First-principles data

Calculations on PdCo2 (P-3m1) with GGA-PBE (remark: doubtful: it includes the strain energy of another functional's geometry) yield a ΔH_f of 0.10 eV per atom.

With LAK, we obtain for tetragonal lanthanum palladium germanide (LaPd₂Ge₂) (I4/mmm, #139) (remark: doubtful: it includes the strain energy of another functional's geometry) a ΔH_f of -0.79 eV per atom.